Simulation summary

triclinic Ag$_2$CrF$_6$ (P$\bar{1}$, triclinic) by r2SCAN+U → nearest neighbours (Cr–F) 1.84 Å, nearest neighbours (Ag–F) 2.35 Å